DFT results

| Compound | Space group | System | Method | Remark | Result |
|---|---|---|---|---|---|
| Ni$_3$Ag$_3$Sn$_2$ | Pmm2, No. 25 | - | PBEsol | - | volume 15.3 Å³/atom |
| Bi4AlIn3 | #156 | - | PW91 | doubtful: it includes the strain energy of another functional's geometry | formation energy per atom 0.04 eV/atom |
| TiTaCo$_6$ | P4/mmm, No. 123 | - | MACE-MPA-0 (machine-learned potential) | - | formation energy per atom -0.25 eV/atom |
| Sc$_4$HfZrO$_{10}$ | Amm2, No. 38 | - | MACE-MPA-0+D3(BJ) (machine-learned potential) | - | shear modulus (VRH average) 65.77 GPa; modulus of elasticity (Hill average) 173.8 GPa; Poisson's ratio (Hill) 0.321; polycrystalline P-wave velocity 7.338 km s⁻¹; aggregate shear-wave velocity V$_S$ 3.764 km s⁻¹; elastic-constant Debye temperature T$_D$ 525.5 K |
| Y$_2$PCl$_3$ | P4/mmm, No. 123 | ε$_{biax}$ = +0.75% in the (100) plane | PBEsol | doubtful | electronic density of states near the Fermi level (within about 0.2 eV) 0.239 states/eV per atom |
| La$_2$InGaO$_6$ | R3, No. 146 | - | MACE-MPA-0 (machine-learned potential) | without LO-TO splitting | highest optical phonon frequency at Γ 555 cm-1 |
| Li2HfWO6 | P4/m | - | PBEsol | - | density 6.836 g/cc; average nearest-neighbor distance 2.014 Å; cell length a 5.397 Å; c-axis length 3.938 Å; average distance from the Hf site to its 6 nearest neighbors 2.049 Å |
| Ga$_4$InN$_5$ | R$\bar{3}$m, No. 166 | - | r2SCAN | - | volume 10.0 Å³/atom |
| Na3As-type trisodium antimonide | - | - | PET-OMAD-S (machine-learned potential) | - | lowest ω$_{opt}$(Γ) (< 0 if imaginary) 45.68 cm-1 |
| KLaTi$_2$O$_6$ | P4/mmm, No. 123 | - | MACE-MPA-0 (machine-learned potential) | - | volume 12.2 Å³/atom |
| MoSn$_2$S$_2$Se$_4$ | P$\bar{3}$m1, No. 164 | pressurized to 1.5 GPa | rev-vdW-DF2 | - | electronic density of states near the Fermi level (within about 0.2 eV) 0.223 states/eV per atom |
| MgSr2TeO6 | P4/mmm | - | LDA | - | formation energy per atom -2.50 eV/atom |
| Hf$_2$SeTe$_3$ | Pm, No. 6 | - | PET-MAD-S 1.6 (machine-learned potential) | - | K$_0$ 19 GPa |
| Ga3AlP3Sb | P3m1 | - | GFN1-xTB (tight binding) | - | K$_0$ 68 GPa |
| Ti$_2$N$_2$FBr | - | 2D sheet, in-plane strain: +0.5%, biaxial | HSE06 | doubtful | CBM depth below vacuum 5.53 eV |
| lutetium tritelluride | - | 2D sheet | r2SCAN+SOC | - | electronic density of states near the Fermi level (within about 0.2 eV) 0.306 states/eV per atom |